PBEsol gives orthorhombic HfTa$_{2}$AlC$_{4}$ (Pmmm, No. 47) an electronic density of states near the Fermi level (within about 0.2 eV) of 0.211 states/eV per atom, an arithmetic mean of the Voigt and Reuss shear moduli of 195.9 GPa, a Hill Young's modulus E$_{H}$ of 478.4 GPa, a Hill-averaged Poisson ratio of 0.221, a polycrystalline P-wave velocity of 6.840 km s⁻¹ and a transverse elastic wave velocity in the polycrystal of 4.094 km s⁻¹.